First-principles data

Formula, Symmetry, Case, Theory, Remark, Substitution energy E_sub [eV]
rutile TiO2, P42/mnm, "W substituting for Ti, 1 in 8", TPSS, doubtful: it includes the strain energy of another functional's geometry, 3.85
HfTi3Si8, C2, "As substituting for Si (next to 2 Si and 4 Ti), 1 in 24", r2SCAN, -, 0.59
Ti2Si3C5, P3m1, "point defect Sc_{Ti} (site 1 of 2), site fraction 1/6", PET-OMat-S (machine-learned potential), -, 1.16
Ge3Si3N8, P-6, "point defect B_{Si}, site fraction 1/6", PBE+D3(BJ), doubtful: it includes the strain energy of another functional's geometry, 2.86
Zn5CdSTe5, P3m1, "point defect Cu_{Cd}, site fraction 1/4", SevenNet-0+D3(BJ) (machine-learned potential), -, 0.61
ZnCdSeTe, R3m, "point defect Ga_{Zn}, site fraction 1/7", r2SCAN, doubtful: it includes the strain energy of another functional's geometry, 0.96
CaBaSi4, P2/m, "point defect Y_{Ba}, site fraction 1/4", PET-OMat-S (machine-learned potential), -, -0.02
Cu2Al3, P-3m1, "Hg substituting for Al (11-fold site), under +1.6% of biaxial strain in the (0001) plane, 1 in 27", optB86b-vdW, doubtful: it includes the strain energy of another functional's geometry, 0.36
Sn2Hf2Se3S5, P1, "point defect P_{S} (site 1 of 5), site fraction 1/10", r²SCAN+rVV10, doubtful: it includes the strain energy of another functional's geometry, 2.92
Al4GaYN6, Cm, "point defect Pb_{Al} (site 2 of 4), site fraction 1/8", PET-MAD-S 1.6 (machine-learned potential), -, 4.92
WNbSe4, P-6m2, "point defect As_{Se} (next to 3 Nb), site fraction 1/16", MACE-MPA-0 (machine-learned potential), doubtful: it includes the strain energy of another functional's geometry, 1.48
GaInS2, P6_3mc, "point defect Co_{In}, site fraction 1/8", PET-OMat-S+D3(BJ) (machine-learned potential), -, 1.75
2H-AlAgO2, -, "point defect Cl_{O}, site fraction 1/16", r²SCAN+D4, doubtful: it includes the strain energy of another functional's geometry, 4.40
NbTa4HfC6, P2/m, "point defect O_{C} (site 1 of 4), site fraction 1/12", PBEsol, -, -2.31
Sn2TiS6, P-3m1, "point defect Zr_{Sn}, site fraction 1/8", r²SCAN+D3(BJ), -, -3.18
β-BiI, C2/m, "Te substituting for I (site 1 of 2), 1 in 12", PET-OMAD-S+D3(BJ) (machine-learned potential), -, 0.96
Hf2GeSiO8, C2, "point defect Ta_{Hf} (site 2 of 2), site fraction 1/4", PET-OMat-S (machine-learned potential), -, 3.45
Ta2NbWC4, P3m1, "Bi substituting for Ta (site 2 of 2), 1 in 8", SevenNet-l3i5 (machine-learned potential), -, 6.52
Cu3Ni3Sb2, P-4m2, "point defect Ge_{Sb} (next to 8 Cu and 4 Ni), site fraction 1/8", r2SCAN, doubtful: it includes the strain energy of another functional's geometry, -0.32
Nb2CSn MAX phase, P6_3/mmc, "point defect P_{C}, site fraction 1/8", BLYP, doubtful: it includes the strain energy of another functional's geometry, 0.79
Sn3Ge4SeTe6, Cm, "point defect Ga_{Ge} (site 1 of 4), site fraction 1/12", AM05, doubtful: it includes the strain energy of another functional's geometry, -0.02
Ga3Te4, I4_1/amd, "point defect Sn_{Ga} (6-fold site), site fraction 1/12", PET-OMat-S (machine-learned potential), -, 0.09
BiAlCa4, P4mm, "point defect Y_{Ca} (5-fold site), site fraction 1/16", LAK, doubtful: it includes the strain energy of another functional's geometry, 0.53
graphite (C), P63/mmc, "B substituting for C (site 1 of 2), 1 in 36", PET-OMat-S (machine-learned potential), doubtful: it includes the strain energy of another functional's geometry, 0.92